Relaxed structures from a DFT study of Mg at the Σ7 (0001) twist grain boundary in hcp Ru

They can include metastable forms and reference structures, such as a clean host or a free molecule. Learned potentials proposed many of the starting structures, and made any amorphous part.

A slab (1 Mg and 251 Ru atoms), relaxed in r2SCAN with the first 42 atoms held:
252
Lattice="12.3917 0 0 -6.1959 10.7316 0 0 0 36.44" pbc="T T F"
Ru -0.404 1.616 17.037
Ru 4.999 2.562 17.022
Ru 7.678 3.186 17.038
Ru 5.791 5.193 17.037
Ru -1.197 6.139 17.022
Ru 1.482 6.764 17.038
Ru -0.404 8.771 17.037
Ru 4.999 9.717 17.022
Ru -4.714 10.341 17.038
Ru 4.094 0.047 17.108
Ru 6.776 0.592 17.065
Ru 9.41 1.075 17.054
Ru 2.312 2.092 17.068
Ru 10.29 3.625 17.108
Ru 0.58 4.17 17.065
Ru 3.214 4.652 17.054
Ru 8.508 5.67 17.068
Ru 4.094 7.202 17.108
Ru 6.776 7.747 17.065
Ru -2.982 8.229 17.054
Ru 2.312 9.247 17.068
Ru 2.089 3.521 19.33
Ru 8.285 7.098 19.33
Ru 2.089 10.676 19.33
Ru 5.636 0.456 19.384
Ru 2.968 0.955 19.371
Ru 0.403 1.478 19.4
Ru 10.098 1.994 19.373
Ru 7.394 2.418 19.402
Ru 4.719 3.048 19.416
Ru -0.56 4.034 19.384
Ru 9.164 4.532 19.371
Ru 6.599 5.055 19.4
Ru 3.901 5.571 19.373
Ru 1.198 5.995 19.402
Ru -1.477 6.625 19.416
Ru 5.636 7.611 19.384
Ru 2.968 8.11 19.371
Ru 0.403 8.633 19.4
Ru -2.294 9.148 19.373
Ru -4.998 9.573 19.402
Ru 4.719 10.202 19.416
Ru 8.225 0.061 6.501
Ru 10.879 0.571 6.504
Ru 1.144 1.086 6.503
Ru 3.799 1.596 6.503
Ru 6.456 2.105 6.504
Ru 9.109 2.616 6.502
Ru -0.624 3.127 6.502
Ru 2.029 3.638 6.501
Ru 4.683 4.149 6.504
Ru 7.34 4.663 6.503
Ru -2.397 5.173 6.503
Ru 0.26 5.682 6.504
Ru 2.913 6.193 6.502
Ru 5.572 6.704 6.502
Ru 8.225 7.216 6.501
Ru -1.513 7.726 6.504
Ru 1.144 8.24 6.503
Ru 3.799 8.751 6.503
Ru 6.456 9.259 6.504
Ru -3.283 9.77 6.502
Ru -0.624 10.281 6.502
Ru 4.095 0.062 8.549
Ru 6.75 0.574 8.547
Ru 9.406 1.086 8.546
Ru -0.331 1.595 8.545
Ru 2.325 2.106 8.548
Ru 4.98 2.618 8.545
Ru 7.636 3.129 8.545
Ru -2.101 3.639 8.549
Ru 0.554 4.151 8.547
Ru 3.211 4.663 8.546
Ru 5.865 5.172 8.545
Ru 8.521 5.683 8.547
Ru -1.216 6.195 8.545
Ru 1.44 6.706 8.545
Ru 4.095 7.216 8.549
Ru 6.75 7.728 8.547
Ru -2.985 8.24 8.546
Ru -0.331 8.75 8.545
Ru 2.326 9.26 8.547
Ru 4.98 9.772 8.545
Ru -4.756 10.283 8.545
Ru 8.225 0.062 10.673
Ru 10.88 0.574 10.687
Ru 1.145 1.084 10.684
Ru 3.798 1.594 10.679
Ru 6.455 2.105 10.685
Ru 9.111 2.617 10.68
Ru -0.627 3.129 10.679
Ru 2.029 3.639 10.673
Ru 4.684 4.151 10.687
Ru 7.341 4.661 10.684
Ru -2.397 5.171 10.679
Ru 0.259 5.683 10.685
Ru 2.916 6.194 10.68
Ru 5.569 6.706 10.679
Ru -4.167 7.216 10.673
Ru -1.512 7.728 10.687
Ru 1.145 8.238 10.684
Ru 3.799 8.748 10.679
Ru 6.455 9.26 10.685
Ru -3.28 9.771 10.68
Ru -0.627 10.284 10.679
Ru 4.097 0.061 12.846
Ru 6.752 0.574 12.835
Ru 9.404 1.085 12.837
Ru -0.337 1.596 12.832
Ru 2.327 2.106 12.836
Ru 4.984 2.613 12.83
Ru 7.638 3.137 12.832
Ru -2.099 3.639 12.846
Ru 0.556 4.151 12.835
Ru 3.208 4.662 12.837
Ru 5.858 5.174 12.833
Ru 8.522 5.683 12.836
Ru -1.212 6.19 12.83
Ru 1.442 6.714 12.832
Ru 4.097 7.216 12.846
Ru 6.752 7.728 12.835
Ru -2.988 8.24 12.837
Ru -0.337 8.751 12.832
Ru 2.326 9.261 12.836
Ru 4.984 9.767 12.831
Ru -4.754 10.291 12.832
Ru 8.224 0.058 14.925
Ru 2.028 3.635 14.926
Ru 8.224 7.212 14.926
Ru 10.87 0.561 14.966
Ru 1.134 1.103 14.961
Ru 3.792 1.587 14.961
Ru 6.476 2.105 14.961
Ru 9.116 2.617 14.969
Ru -0.623 3.14 14.961
Ru 4.675 4.138 14.966
Ru 7.33 4.68 14.962
Ru -2.404 5.164 14.961
Ru 0.28 5.683 14.961
Ru 2.92 6.194 14.969
Ru 5.573 6.718 14.962
Ru -1.521 7.715 14.966
Ru 1.134 8.257 14.961
Ru 3.793 8.741 14.961
Ru 6.476 9.26 14.961
Ru -3.276 9.771 14.969
Ru -0.622 10.295 14.962
Ru 1.523 0.432 21.475
Ru 11.258 0.979 21.475
Ru 8.608 1.468 21.479
Ru 5.921 1.978 21.472
Ru 3.271 2.49 21.477
Ru 0.629 3.008 21.484
Ru 10.36 3.515 21.512
Ru 7.72 4.008 21.477
Ru 5.062 4.556 21.476
Ru 2.408 5.045 21.475
Ru -0.274 5.557 21.471
Ru -2.924 6.068 21.476
Ru 6.825 6.586 21.468
Ru 4.162 7.092 21.513
Ru 1.522 7.583 21.48
Ru -1.132 8.133 21.477
Ru -3.787 8.623 21.476
Ru 5.921 9.133 21.471
Ru 3.271 9.647 21.478
Ru 0.629 10.164 21.468
Ru -2.035 10.673 21.516
Ru 5.643 0.446 23.602
Ru 2.988 0.963 23.617
Ru 0.342 1.469 23.606
Ru 10.072 1.983 23.618
Ru 7.412 2.486 23.605
Ru 4.756 3.008 23.607
Ru 2.102 3.517 23.592
Ru -0.552 4.023 23.602
Ru 9.185 4.537 23.599
Ru 6.537 5.045 23.604
Ru 3.872 5.56 23.602
Ru 1.214 6.062 23.622
Ru -1.438 6.588 23.607
Ru -4.093 7.094 23.59
Ru 5.643 7.601 23.599
Ru 2.988 8.115 23.601
Ru 0.341 8.623 23.607
Ru -2.322 9.138 23.603
Ru -4.98 9.642 23.604
Ru 4.754 10.165 23.607
Ru 2.103 10.671 23.593
Ru 7.71 4.027 25.75
Ru 1.508 0.453 25.754
Ru 11.252 0.96 25.755
Ru 8.599 1.471 25.766
Ru 5.938 1.98 25.75
Ru 3.28 2.497 25.761
Ru 0.628 3.006 25.776
Ru -2.024 3.519 25.765
Ru 5.052 4.538 25.752
Ru 2.398 5.043 25.76
Ru -0.26 5.555 25.754
Ru -2.915 6.07 25.758
Ru 6.824 6.583 25.753
Ru 4.165 7.092 25.761
Ru 1.51 7.601 25.762
Ru -1.142 8.117 25.752
Ru -3.798 8.627 25.755
Ru 5.939 9.136 25.752
Ru 3.279 9.648 25.758
Ru 0.627 10.16 25.758
Ru -2.031 10.674 25.772
Ru 5.645 0.447 27.892
Ru 2.982 0.967 27.9
Ru 0.338 1.496 27.885
Ru 10.077 1.984 27.9
Ru 7.414 2.492 27.887
Ru 4.771 3.007 27.886
Ru 2.08 3.508 27.882
Ru -0.533 4.011 27.885
Ru 9.178 4.543 27.883
Ru 6.535 5.049 27.882
Ru 3.88 5.562 27.883
Ru 1.216 6.063 27.903
Ru -1.445 6.591 27.886
Ru -4.096 7.098 27.879
Ru 5.642 7.598 27.882
Ru 2.987 8.116 27.886
Ru 0.335 8.628 27.893
Ru -2.322 9.137 27.886
Ru -4.978 9.64 27.884
Ru 4.755 10.148 27.886
Ru 2.101 10.671 27.889
Ru 1.536 0.376 29.936
Ru 11.198 0.9 29.937
Ru 8.619 1.476 29.945
Ru 5.914 1.97 29.934
Ru 3.365 2.483 29.939
Ru 10.287 3.533 29.938
Ru 7.731 4.029 29.932
Ru 5.044 4.55 29.925
Ru 2.452 5.107 29.938
Ru -0.288 5.638 29.938
Ru -2.915 6.057 29.926
Ru 6.823 6.581 29.932
Ru 4.157 7.072 29.935
Ru 1.502 7.581 29.944
Ru -1.12 8.104 29.934
Ru -3.81 8.648 29.934
Ru 5.951 9.141 29.923
Ru 3.287 9.677 29.935
Ru 0.626 10.161 29.935
Ru -2.043 10.691 29.946
Mg 0.628 3.006 30.452

A slab (1 Mg and 252 Ru atoms), relaxed in r2SCAN with the first 42 atoms held:
253
Lattice="12.3917 0 0 -6.1959 10.7316 0 0 0 36.44" pbc="T T F"
Ru -0.404 1.616 17.037
Ru 4.999 2.562 17.022
Ru 7.678 3.186 17.038
Ru 5.791 5.193 17.037
Ru -1.197 6.139 17.022
Ru 1.482 6.764 17.038
Ru -0.404 8.771 17.037
Ru 4.999 9.717 17.022
Ru -4.714 10.341 17.038
Ru 4.094 0.047 17.108
Ru 6.776 0.592 17.065
Ru 9.41 1.075 17.054
Ru 2.312 2.092 17.068
Ru 10.29 3.625 17.108
Ru 0.58 4.17 17.065
Ru 3.214 4.652 17.054
Ru 8.508 5.67 17.068
Ru 4.094 7.202 17.108
Ru 6.776 7.747 17.065
Ru -2.982 8.229 17.054
Ru 2.312 9.247 17.068
Ru 2.089 3.521 19.33
Ru 8.285 7.098 19.33
Ru 2.089 10.676 19.33
Ru 5.636 0.456 19.384
Ru 2.968 0.955 19.371
Ru 0.403 1.478 19.4
Ru 10.098 1.994 19.373
Ru 7.394 2.418 19.402
Ru 4.719 3.048 19.416
Ru -0.56 4.034 19.384
Ru 9.164 4.532 19.371
Ru 6.599 5.055 19.4
Ru 3.901 5.571 19.373
Ru 1.198 5.995 19.402
Ru -1.477 6.625 19.416
Ru 5.636 7.611 19.384
Ru 2.968 8.11 19.371
Ru 0.403 8.633 19.4
Ru -2.294 9.148 19.373
Ru -4.998 9.573 19.402
Ru 4.719 10.202 19.416
Mg 7.632 3.127 4.365
Ru 8.225 0.063 6.493
Ru 10.88 0.571 6.503
Ru 1.141 1.082 6.503
Ru 3.802 1.594 6.503
Ru 6.423 2.075 6.502
Ru 9.152 2.601 6.5
Ru -0.626 3.126 6.502
Ru 2.033 3.636 6.496
Ru 4.689 4.145 6.496
Ru 7.334 4.702 6.501
Ru -2.399 5.167 6.494
Ru 0.263 5.68 6.498
Ru 2.913 6.192 6.497
Ru 5.572 6.701 6.502
Ru 8.225 7.214 6.501
Ru -1.514 7.722 6.499
Ru 1.144 8.237 6.498
Ru 3.8 8.752 6.498
Ru 6.46 9.254 6.504
Ru -3.281 9.773 6.502
Ru -0.623 10.28 6.502
Ru -0.328 1.593 8.546
Ru 2.325 2.104 8.546
Ru 7.637 3.127 8.536
Ru 0.559 4.149 8.543
Ru 3.211 4.662 8.539
Ru -1.214 6.193 8.537
Ru 1.441 6.704 8.538
Ru 4.094 7.218 8.545
Ru 6.75 7.727 8.548
Ru -2.984 8.239 8.545
Ru -0.331 8.744 8.542
Ru 2.325 9.258 8.54
Ru 4.982 9.769 8.544
Ru -4.755 10.281 8.544
Ru 4.096 0.059 8.55
Ru 6.752 0.563 8.557
Ru 9.408 1.075 8.556
Ru 4.973 2.62 8.555
Ru -2.093 3.643 8.559
Ru 5.858 5.174 8.556
Ru 8.53 5.687 8.558
Ru 8.226 0.061 10.672
Ru 10.882 0.572 10.687
Ru 1.147 1.082 10.684
Ru 3.798 1.592 10.68
Ru 6.456 2.105 10.676
Ru 9.112 2.616 10.671
Ru -0.623 3.127 10.68
Ru 2.031 3.638 10.673
Ru 4.685 4.151 10.685
Ru 7.342 4.658 10.674
Ru -2.396 5.17 10.678
Ru 0.26 5.682 10.685
Ru 2.916 6.193 10.68
Ru 5.568 6.708 10.68
Ru -4.166 7.216 10.674
Ru -1.511 7.726 10.688
Ru 1.146 8.236 10.684
Ru 3.798 8.748 10.68
Ru 6.455 9.259 10.686
Ru -3.28 9.769 10.681
Ru -0.628 10.279 10.68
Ru 4.098 0.061 12.847
Ru 6.754 0.574 12.835
Ru 9.402 1.085 12.837
Ru -0.337 1.596 12.834
Ru 2.327 2.106 12.837
Ru 4.986 2.614 12.831
Ru 7.639 3.136 12.827
Ru -2.1 3.638 12.846
Ru 0.557 4.151 12.836
Ru 3.209 4.662 12.837
Ru 5.86 5.171 12.832
Ru 8.523 5.68 12.837
Ru -1.211 6.189 12.831
Ru 1.442 6.713 12.834
Ru 4.097 7.215 12.847
Ru 6.753 7.727 12.835
Ru -2.987 8.239 12.838
Ru -0.336 8.75 12.834
Ru 2.327 9.26 12.837
Ru 4.985 9.766 12.832
Ru -4.753 10.29 12.833
Ru 8.224 0.058 14.925
Ru 2.029 3.634 14.926
Ru 8.224 7.212 14.925
Ru 10.871 0.561 14.965
Ru 1.135 1.102 14.961
Ru 3.793 1.586 14.96
Ru 6.475 2.105 14.961
Ru 9.117 2.616 14.969
Ru -0.622 3.14 14.962
Ru 4.675 4.138 14.966
Ru 7.33 4.679 14.961
Ru -2.403 5.163 14.961
Ru 0.28 5.682 14.962
Ru 2.92 6.194 14.969
Ru 5.574 6.718 14.962
Ru -1.521 7.715 14.966
Ru 1.135 8.257 14.961
Ru 3.793 8.741 14.961
Ru 6.476 9.259 14.961
Ru -3.276 9.771 14.969
Ru -0.623 10.294 14.961
Ru 1.523 0.431 21.477
Ru 11.258 0.979 21.477
Ru 8.605 1.468 21.477
Ru 5.921 1.979 21.472
Ru 3.271 2.492 21.478
Ru 0.629 3.009 21.47
Ru 10.359 3.516 21.513
Ru 7.719 4.008 21.478
Ru 5.062 4.556 21.477
Ru 2.409 5.046 21.477
Ru -0.275 5.557 21.472
Ru -2.924 6.069 21.478
Ru 6.825 6.587 21.47
Ru 4.163 7.094 21.513
Ru 1.523 7.586 21.477
Ru -1.134 8.133 21.477
Ru -3.787 8.623 21.477
Ru 5.921 9.134 21.472
Ru 3.271 9.646 21.478
Ru 0.629 10.164 21.47
Ru -2.033 10.671 21.513
Ru 5.642 0.447 23.602
Ru 2.988 0.962 23.602
Ru 0.34 1.469 23.607
Ru 10.069 1.984 23.604
Ru 7.41 2.487 23.607
Ru 4.756 3.01 23.608
Ru 2.102 3.517 23.593
Ru -0.554 4.024 23.602
Ru 9.184 4.539 23.602
Ru 6.536 5.046 23.607
Ru 3.873 5.561 23.604
Ru 1.215 6.064 23.607
Ru -1.44 6.588 23.608
Ru -4.094 7.095 23.593
Ru 5.642 7.601 23.602
Ru 2.988 8.116 23.602
Ru 0.34 8.623 23.607
Ru -2.322 9.138 23.604
Ru -4.981 9.641 23.607
Ru 4.756 10.165 23.608
Ru 2.102 10.672 23.593
Ru 1.512 0.452 25.756
Ru 11.247 0.962 25.755
Ru 8.593 1.472 25.761
Ru 5.938 1.983 25.753
Ru 3.28 2.495 25.76
Ru 0.627 3.007 25.759
Ru -2.029 3.517 25.767
Ru 7.708 4.029 25.756
Ru 5.051 4.539 25.755
Ru 2.397 5.049 25.761
Ru -0.258 5.56 25.753
Ru -2.915 6.072 25.76
Ru 6.823 6.584 25.759
Ru 4.167 7.094 25.767
Ru 1.512 7.606 25.756
Ru -1.144 8.116 25.754
Ru -3.799 8.626 25.761
Ru 5.938 9.137 25.753
Ru 3.28 9.649 25.76
Ru 0.627 10.161 25.759
Ru -2.029 10.671 25.767
Ru 5.645 0.45 27.891
Ru 2.988 0.962 27.89
Ru 0.333 1.473 27.892
Ru 10.069 1.983 27.891
Ru 7.413 2.495 27.892
Ru 4.758 3.005 27.893
Ru 2.102 3.517 27.889
Ru -0.551 4.028 27.891
Ru 9.184 4.54 27.89
Ru 6.529 5.05 27.892
Ru 3.873 5.56 27.891
Ru 1.217 6.072 27.892
Ru -1.438 6.582 27.893
Ru -4.093 7.094 27.889
Ru 5.645 7.605 27.891
Ru 2.988 8.117 27.89
Ru 0.333 8.627 27.892
Ru -2.323 9.137 27.891
Ru -4.978 9.649 27.892
Ru 4.758 10.16 27.893
Ru 2.102 10.671 27.889
Ru 1.514 0.451 29.936
Ru 11.249 0.965 29.936
Ru 8.593 1.476 29.937
Ru 5.936 1.984 29.935
Ru 3.283 2.495 29.937
Ru 0.626 3.006 29.938
Ru -2.029 3.518 29.938
Ru 7.71 4.028 29.936
Ru 5.053 4.542 29.936
Ru 2.397 5.053 29.937
Ru -0.26 5.561 29.935
Ru -2.913 6.072 29.937
Ru 6.822 6.584 29.938
Ru 4.167 7.095 29.938
Ru 1.514 7.605 29.936
Ru -1.143 8.119 29.936
Ru -3.798 8.63 29.937
Ru 5.936 9.138 29.935
Ru 3.283 9.649 29.937
Ru 0.626 10.161 29.938
Ru -2.029 10.672 29.938

A slab (1 Mg and 252 Ru atoms), relaxed in r2SCAN with the first 42 atoms held:
253
Lattice="12.3917 0 0 -6.1959 10.7316 0 0 0 36.44" pbc="T T F"
Ru -0.404 1.616 17.037
Ru 4.999 2.562 17.022
Ru 7.678 3.186 17.038
Ru 5.791 5.193 17.037
Ru -1.197 6.139 17.022
Ru 1.482 6.764 17.038
Ru -0.404 8.771 17.037
Ru 4.999 9.717 17.022
Ru -4.714 10.341 17.038
Ru 4.094 0.047 17.108
Ru 6.776 0.592 17.065
Ru 9.41 1.075 17.054
Ru 2.312 2.092 17.068
Ru 10.29 3.625 17.108
Ru 0.58 4.17 17.065
Ru 3.214 4.652 17.054
Ru 8.508 5.67 17.068
Ru 4.094 7.202 17.108
Ru 6.776 7.747 17.065
Ru -2.982 8.229 17.054
Ru 2.312 9.247 17.068
Ru 2.089 3.521 19.33
Ru 8.285 7.098 19.33
Ru 2.089 10.676 19.33
Ru 5.636 0.456 19.384
Ru 2.968 0.955 19.371
Ru 0.403 1.478 19.4
Ru 10.098 1.994 19.373
Ru 7.394 2.418 19.402
Ru 4.719 3.048 19.416
Ru -0.56 4.034 19.384
Ru 9.164 4.532 19.371
Ru 6.599 5.055 19.4
Ru 3.901 5.571 19.373
Ru 1.198 5.995 19.402
Ru -1.477 6.625 19.416
Ru 5.636 7.611 19.384
Ru 2.968 8.11 19.371
Ru 0.403 8.633 19.4
Ru -2.294 9.148 19.373
Ru -4.998 9.573 19.402
Ru 4.719 10.202 19.416
Ru 8.225 0.06 6.5
Ru 10.88 0.57 6.504
Ru 1.145 1.084 6.503
Ru 3.8 1.595 6.502
Ru 6.457 2.103 6.504
Ru 9.109 2.614 6.502
Ru -0.624 3.126 6.502
Ru 2.029 3.637 6.5
Ru 4.684 4.147 6.504
Ru 7.341 4.662 6.503
Ru -2.396 5.172 6.502
Ru 0.261 5.681 6.504
Ru 2.914 6.192 6.502
Ru 5.572 6.703 6.502
Ru -4.166 7.214 6.5
Ru -1.512 7.725 6.504
Ru 1.145 8.239 6.503
Ru 3.8 8.749 6.502
Ru 6.457 9.258 6.504
Ru -3.282 9.769 6.502
Ru -0.624 10.28 6.502
Ru 4.096 0.061 8.549
Ru 6.751 0.573 8.547
Ru 9.407 1.084 8.546
Ru -0.33 1.594 8.545
Ru 2.326 2.105 8.547
Ru 4.981 2.617 8.544
Ru 7.637 3.127 8.545
Ru -2.1 3.638 8.549
Ru 0.555 4.15 8.547
Ru 3.211 4.662 8.546
Ru 5.866 5.171 8.545
Ru 8.522 5.682 8.547
Ru -1.215 6.194 8.544
Ru 1.441 6.705 8.545
Ru 4.096 7.215 8.549
Ru 6.751 7.727 8.547
Ru -2.985 8.239 8.546
Ru -0.33 8.749 8.545
Ru 2.326 9.259 8.547
Ru 4.981 9.771 8.544
Ru -4.755 10.282 8.545
Ru 8.226 0.061 10.673
Ru 10.881 0.573 10.686
Ru 1.146 1.083 10.684
Ru 3.799 1.593 10.679
Ru 6.455 2.104 10.685
Ru 9.112 2.616 10.68
Ru -0.626 3.128 10.679
Ru 2.03 3.638 10.673
Ru 4.685 4.151 10.686
Ru 7.342 4.66 10.684
Ru -2.397 5.17 10.679
Ru 0.259 5.682 10.685
Ru 2.916 6.193 10.68
Ru 5.57 6.705 10.679
Ru -4.166 7.215 10.673
Ru -1.511 7.728 10.686
Ru 1.146 8.237 10.684
Ru 3.799 8.748 10.679
Ru 6.455 9.259 10.685
Ru -3.28 9.77 10.68
Ru -0.626 10.283 10.679
Ru 4.097 0.061 12.846
Ru 6.753 0.573 12.835
Ru 9.404 1.085 12.837
Ru -0.337 1.596 12.832
Ru 2.327 2.106 12.836
Ru 4.985 2.612 12.83
Ru 7.638 3.136 12.832
Ru -2.099 3.638 12.846
Ru 0.557 4.15 12.835
Ru 3.208 4.662 12.837
Ru 5.859 5.173 12.832
Ru 8.523 5.683 12.836
Ru -1.211 6.19 12.83
Ru 1.442 6.713 12.832
Ru 4.097 7.215 12.846
Ru 6.753 7.727 12.835
Ru -2.988 8.239 12.837
Ru -0.337 8.75 12.832
Ru 2.327 9.26 12.836
Ru 4.985 9.767 12.83
Ru -4.753 10.291 12.832
Ru 8.224 0.058 14.925
Ru 2.028 3.635 14.925
Ru 8.224 7.212 14.925
Ru 10.87 0.561 14.966
Ru 1.135 1.103 14.961
Ru 3.793 1.587 14.961
Ru 6.476 2.105 14.961
Ru 9.116 2.617 14.969
Ru -0.622 3.14 14.962
Ru 4.675 4.138 14.966
Ru 7.33 4.68 14.961
Ru -2.403 5.164 14.961
Ru 0.28 5.682 14.961
Ru 2.92 6.194 14.969
Ru 5.574 6.717 14.962
Ru -1.521 7.715 14.966
Ru 1.135 8.257 14.961
Ru 3.793 8.741 14.961
Ru 6.476 9.259 14.961
Ru -3.276 9.771 14.969
Ru -0.622 10.295 14.962
Ru 1.523 0.431 21.477
Ru 11.257 0.978 21.477
Ru 8.605 1.468 21.477
Ru 5.921 1.979 21.472
Ru 3.271 2.491 21.477
Ru 0.629 3.009 21.469
Ru 10.358 3.516 21.513
Ru 7.719 4.008 21.477
Ru 5.062 4.556 21.477
Ru 2.409 5.046 21.477
Ru -0.274 5.556 21.472
Ru -2.924 6.069 21.477
Ru 6.825 6.586 21.469
Ru 4.162 7.094 21.513
Ru 1.523 7.586 21.478
Ru -1.133 8.133 21.477
Ru -3.787 8.623 21.476
Ru 5.921 9.134 21.472
Ru 3.271 9.646 21.478
Ru 0.629 10.163 21.47
Ru -2.033 10.67 21.513
Ru 5.642 0.447 23.601
Ru 2.987 0.962 23.604
Ru 0.342 1.469 23.608
Ru 10.07 1.984 23.603
Ru 7.41 2.487 23.606
Ru 4.755 3.01 23.606
Ru 2.102 3.516 23.594
Ru -0.553 4.024 23.6
Ru 9.184 4.538 23.601
Ru 6.536 5.046 23.606
Ru 3.873 5.56 23.603
Ru 1.214 6.063 23.606
Ru -1.44 6.587 23.607
Ru -4.093 7.094 23.592
Ru 5.642 7.601 23.601
Ru 2.988 8.116 23.602
Ru 0.34 8.623 23.606
Ru -2.323 9.138 23.603
Ru -4.981 9.642 23.605
Ru 4.756 10.164 23.607
Ru 2.102 10.671 23.592
Ru 1.512 0.452 25.761
Ru 11.246 0.961 25.758
Ru 8.592 1.471 25.761
Ru 5.939 1.981 25.753
Ru 3.281 2.494 25.766
Ru 0.627 3.007 25.765
Ru -2.031 3.515 25.766
Ru 7.707 4.029 25.755
Ru 5.051 4.541 25.754
Ru 2.397 5.049 25.764
Ru -0.257 5.561 25.753
Ru -2.915 6.071 25.759
Ru 6.823 6.584 25.758
Ru 4.167 7.094 25.767
Ru 1.512 7.605 25.756
Ru -1.144 8.116 25.754
Ru -3.797 8.625 25.76
Ru 5.936 9.137 25.753
Ru 3.28 9.65 25.76
Ru 0.626 10.16 25.759
Ru -2.028 10.67 25.77
Ru 5.647 0.447 27.893
Ru 2.99 0.961 27.882
Ru 0.33 1.472 27.885
Ru 10.066 1.981 27.892
Ru 7.416 2.494 27.896
Ru 4.766 3.007 27.882
Ru 2.102 3.519 27.881
Ru -0.557 4.032 27.881
Ru 9.181 4.539 27.894
Ru 6.53 5.053 27.896
Ru 3.873 5.562 27.892
Ru 1.219 6.075 27.894
Ru -1.438 6.584 27.896
Ru -4.092 7.091 27.893
Ru 5.643 7.603 27.895
Ru 2.988 8.117 27.893
Ru 0.333 8.626 27.895
Ru -2.321 9.135 27.892
Ru -4.98 9.641 27.882
Ru 4.755 10.158 27.894
Ru 2.101 10.671 27.891
Ru 1.505 0.408 29.937
Ru 11.257 0.966 29.944
Ru 8.599 1.475 29.94
Ru 5.938 1.981 29.936
Ru 3.325 2.51 29.938
Ru 0.593 3.035 29.938
Ru -2.03 3.518 29.939
Ru 7.706 4.03 29.94
Ru 5.053 4.542 29.936
Ru 2.395 5.043 29.947
Ru -0.258 5.564 29.937
Ru -2.913 6.067 29.941
Ru 6.826 6.585 29.942
Ru 4.163 7.09 29.942
Ru 1.516 7.605 29.938
Ru -1.146 8.124 29.939
Ru -3.798 8.629 29.938
Ru 5.933 9.138 29.936
Ru 3.283 9.652 29.939
Ru 0.624 10.158 29.94
Ru -2.036 10.678 29.947
Mg 1.812 1.986 32.083
